DFT results

Compound & Space group & System & Theory & Total magnetic moment per atom [μB per atom] \\
\hline
RbCrF6 & R-3 & -3.6% biaxial strain in the (0001) plane & r²SCAN & 0.12 \\